Calculated properties

Within DFT-HSE06, C6H2N6O2 (P2_1/c) is found to have a calculated minimum direct energy gap of 4.02 eV and a calculated E_gap with SO coupling of 3.98 eV.

Bi5Ti3Na (P6/mmm) was studied in r²SCAN+rVV10, where its per-atom electron population of the occupied Ti(3d) states equals 3.0, its DOS-weighted average of E − E_F over occupied Ti 3d states equals -1.27 eV, its per-atom electron population of the occupied Bi(6s) states equals 1.8, its DOS-weighted average of E − E_F over occupied Bi 6s states equals -10.90 eV, its per-atom electron population of the occupied Bi(6p) states equals 3.5 and its DOS-weighted average of E − E_F over occupied Bi 6p states equals -2.59 eV.

Be3Pt4Ta (P4/mmm) was studied in DFT-r2SCAN, where its real relative permittivity (n² − k²) at 633 nm equals -2.0 and its imaginary part of the dielectric function at 633 nm equals 23.

Within r²SCAN+rVV10, ZrBa2OSe3 (Immm) is found to have a pressure coefficient of the band gap dE_g/dP of -14.1 meV/GPa, a calculated volume deformation potential of the band gap a_V of 0.93 eV, a calculated direct band gap deformation potential ∂E_g,dir/∂ln V of 0.93 eV and a bulk modulus (K) of 66.4 GPa.

Ga5Co6Ti (Cmmm) was studied in DFT-r2SCAN, where its per-atom electron population of the occupied Ga(4p) states equals 2.4 and its DOS-weighted average of E − E_F over occupied Ga 4p states equals -4.42 eV.

Within r²SCAN shifted to the HSE06 gap, InNa5S4 (P2_1/m) is found to have a real part of the refractive index for E ∥ b at 589 nm of 2.05, a refractive index for 589 nm light polarised parallel to the c-axis of 2.06 and a n_a(589 nm) of 2.08.

ZnMgCa (Cmcm) was studied in DFT-r2SCAN, where its V_zz(Ca) equals 1.08 ×10²¹ V/m², its electric field gradient asymmetry η at the calcium nucleus equals 0.51, its Ca quadrupolar coupling constant C_Q (absolute value) equals 1.07 MHz, its highest nuclear quadrupole resonance frequency of calcium equals 0.222 MHz, its V_zz(Mg) equals 1.18 ×10²¹ V/m² and its electric field gradient asymmetry η at the magnesium nucleus equals 0.11.

AuGeSe (Pca2_1) was studied in DFT-r2SCAN, where its C44 equals 23.0 GPa, its C55 equals 19.7 GPa and its C66 equals 22.8 GPa.

Within DFT-r2SCAN, Ga5ZnO8 (F-43m) is found to have a C11 of 261 GPa, a C12 of 153 GPa and a C44 of 84.6 GPa.

Within r²SCAN shifted to the HSE06 gap, MoCa3N4 (Pmn2_1) is found to have a photon energy at which the direct absorption coefficient reaches 1 μm⁻¹ of 3.84 eV, a calculated E_onset − E_g of 0.12 eV, a photon energy at which the direct absorption coefficient reaches 10 μm⁻¹ of 4.09 eV, an α_dir(589 nm) of 0.00 per μm and a theoretical maximum power conversion efficiency of a 0.5 μm thick solar cell from direct absorption of 0.2 %.

Within DFT-r2SCAN, YMg2Ag2 (I4/mmm) is found to have a λ_dip (reflectance) of 390 nm and a reflectance R(λ_dip) of 45 %.

Within DFT-r2SCAN, GaAu3Ba2 (Pmm2) is found to have a ΔE_f of -0.7 eV per atom.

Within DFT-r2SCAN, Pb2VO8Se2Cl (P2_1) is found to have a ΔE(VB1–VB2) of 0.00 eV.

Within DFT-r2SCAN, Ba2InGa3 (Cm) is found to have a C11 of 84.1 GPa, a C12 of 22.4 GPa, a C13 of 11.7 GPa, a C22 of 66.9 GPa, a C23 of 19.0 GPa and a C33 of 79.8 GPa.

FeBiCa2O6 (C2/m) was studied in r²SCAN+U, where its ΔE_hull equals 19 meV per atom, its mass per unit volume equals 5.86 g/cm3 and its formation energy per atom including spin-orbit coupling equals -2.121 eV per atom.

Within DFT-r2SCAN, ZrIr4Zn2Ga (P4/mmm) is found to have an average atomic basin volume of zirconium from Bader analysis of 11.2 Å^3, an average atomic basin volume of iridium from Bader analysis of 18.8 Å^3, an average atomic basin volume of zinc from Bader analysis of 10.2 Å^3 and an average atomic basin volume of gallium from Bader analysis of 10.0 Å^3.

IrNiFeW (I-4m2) was studied in DFT-r2SCAN, where its 5d-projected local density of states at the Fermi level per eV per tungsten atom equals 0.60, its 3d-projected local density of states at the Fermi level per eV per iron atom equals 0.53, its 3d-projected local density of states at the Fermi level per eV per nickel atom equals 0.32 and its 5d-projected local density of states at the Fermi level per eV per iridium atom equals 0.27.

99Ru Mössbauer spectroscopy of Al3RuY2 (R-3m) was studied in DFT-r2SCAN, where its Ru IS vs. Ru metal equals -0.33 mm/s, its eQV_zz(Ru) equals 0.24 mm/s, its V_zz(Ru) equals 3.12 ×10²¹ V/m² and its electric field gradient asymmetry η at the ruthenium nucleus equals 0.00.

La2RhAu (Amm2) was studied in DFT-r2SCAN, where its volume per atom equals 26 Å^3/atom.

Sn2CoDy (P-1) was studied in DFT-r2SCAN, where its M_tot (excl. 4f) equals 0.00 μB per formula unit.

Within DFT-r2SCAN, Mn2Rh3In (Cmmm) is found to have a logarithmic volume derivative of the magnetic moment of 0.41 and a bulk modulus (K) of 172 GPa.

155Gd Mössbauer spectroscopy of PtGdSbO6 (P312) was studied in DFT-r2SCAN, where its isomer shift δ at the Gd site referred to a source embedded in SmPd3 equals 0.54 mm/s, its eQV_zz(Gd) equals -3.93 mm/s, its V_zz(Gd) equals -8.92 ×10²¹ V/m² and its electric field gradient asymmetry η at the gadolinium nucleus equals 0.00.

Within r²SCAN+rVV10, C20H16Cl2N2O4Zn2 (P-1) is found to have a ΔE_f of -0.3 eV per atom.

RaPuO4(OH)·H2O (P-1) was studied in r²SCAN+U, where its magnetic moment equals 0.0 μB per atom.